Computed values

an unsupported 6-cation-layer Hf$_{0.5}$Zr$_{0.5}$O$_2$ (101) slab cleaved from the tetragonal P42/nmc phase (indexed on a 3.6 × 3.6 × 5.2 Å cell, Hf and Zr in alternate planes, bare, doped with 1 Y for Hf and 1 interstitial H per 45 Å² cell, dopants in the outermost cation layer) was studied in PBEsol on r2SCAN+rVV10 geometries (remark: not checked against measurements), where its Y solution energy with bixbyite Y$_2$O$_3$ and H$_2$O as sources and monoclinic HfO$_2$ as sink equals -1.821 eV per Y and its change in the vacuum level difference across the slab relative to the undoped slab (surface closer to the dopants minus surface farther away) equals -1.29 eV.